{"compound": "N5 Nd4 Ta1", "space_group": "C2/m", "method": "r²SCAN", "remark": "4f levels left out", "computed energy band gap [eV]": 0.00}
{"compound": "Mn1 O2 Zn1", "space_group": "Pmn2₁", "method": "HSE", "computed energy band gap [eV]": 1.78}
{"compound": "Cs2HgCd4SnSe8", "space_group": "C2/c", "method": "HSE", "computed energy band gap [eV]": 1.90}
{"compound": "As2 Pd1 Se5 Tl2", "space_group": "C2/c", "method": "HSE", "computed energy band gap [eV]": 0.87}
{"compound": "anatase-type ZrO₂", "space_group": "I4₁/amd", "method": "HSE", "computed energy band gap [eV]": 5.55, "experimental value": "ZrO2 (phase not stated): band gap 5.7 eV (approximate)"}
{"compound": "Al1 C2 N1 Si2", "space_group": "R3m", "method": "HSE", "computed energy band gap [eV]": 3.32}
{"compound": "Bi1 O5 Y1 Zr1", "space_group": "R3m", "method": "r2SCAN+rVV10", "computed energy band gap [eV]": 3.74}
{"compound": "O12 V2 Y5", "space_group": "P1̄", "method": "r2SCAN+U", "computed energy band gap [eV]": 1.05}
{"compound": "Ag2 P1 S3", "space_group": "P2₁/c", "method": "r²SCAN", "computed energy band gap [eV]": 2.29}
{"compound": "CsCl-type CaHg", "space_group": "Pm3̄m", "method": "r2SCAN+rVV10", "computed energy band gap [eV]": 0.00, "experimental value": "band gap 0 eV (B2 (CsCl type), a metal, no gap)"}
{"compound": "O8 Sn3 Zr1", "space_group": "Pmmm", "method": "DD-r2SCANH with spin-orbit coupling", "computed energy band gap [eV]": 4.43}
{"compound": "Al1 C4 N1 Si4", "space_group": "R3m", "method": "HSE", "computed energy band gap [eV]": 3.18}
{"compound": "Cu2 Ge1 Hg1 S3 Te1", "space_group": "Cm", "method": "HSE", "computed energy band gap [eV]": 0.85}
{"compound": "CdPtO3", "space_group": "Pmma", "method": "HSE", "computed energy band gap [eV]": 2.52}
{"compound": "K1 Nb1 O2", "space_group": "P6₃/mmc", "method": "HSE", "computed energy band gap [eV]": 1.84}
{"compound": "Tl2S", "space_group": "P63/mmc", "method": "optB86b-vdW", "computed energy band gap [eV]": 0.11, "experimental value": "Tl2S (R-3): band gap 1.0 eV (approximate)"}
{"compound": "wurtzite BeO", "space_group": "P63mc", "method": "DD-RSH-CAM", "computed energy band gap [eV]": 11.71, "experimental value": "band gap 10.5 eV (wurtzite, approximate value)"}
{"compound": "Al1 Cu1 Hg2 Te4", "space_group": "I4̄2m", "method": "HSE", "computed energy band gap [eV]": 0.96}
{"compound": "As3 Cd1 Cu1 K2 Si1", "space_group": "Pm", "method": "HSE", "computed energy band gap [eV]": 0.81}
{"compound": "As2 Rh2 Si1 Te1", "space_group": "P2₁", "method": "HSEsol", "computed energy band gap [eV]": 0.92}
{"compound": "S1 Te8", "space_group": "C2", "method": "HSE", "computed energy band gap [eV]": 1.30}
{"compound": "Au1 Bi1 Pb3 S5", "space_group": "Cm", "method": "rev-vdW-DF2", "computed energy band gap [eV]": 0.20}
{"compound": "In4 S3", "space_group": "Pnma", "method": "HSE", "computed energy band gap [eV]": 1.76}
{"compound": "ordered Ga₀.₇₅Al₀.₂₅P", "space_group": "P4̄3m", "method": "HSE", "computed energy band gap [eV]": 2.29}
{"compound": "SrAg2SiTe4", "space_group": "I-42m", "method": "r2SCAN+rVV10", "computed energy band gap [eV]": 0.00}
{"compound": "Cu2 O3", "space_group": "Fdd2", "method": "DD-r2SCANH with spin-orbit coupling", "computed energy band gap [eV]": 0.87}
{"compound": "Ag1 As3 Si4", "space_group": "P4̄3m", "method": "r²SCAN", "computed energy band gap [eV]": 0.00}
{"compound": "As4 Cd1 Rb2 Zn4", "space_group": "Cmcm", "method": "HSE", "computed energy band gap [eV]": 0.85}
{"compound": "As8 Cd4 Ge2 Si1 Sn1", "space_group": "P2", "method": "HSE", "computed energy band gap [eV]": 0.68}
{"compound": "OsGa2", "space_group": "Fddd", "method": "HSEsol", "computed energy band gap [eV]": 1.30}
{"compound": "Ta1 Te4 Tl3", "space_group": "I4̄3m", "method": "HSE", "computed energy band gap [eV]": 1.94}
{"compound": "Cd1 O7 Pt3", "space_group": "R3̄", "method": "HSE", "computed energy band gap [eV]": 3.04}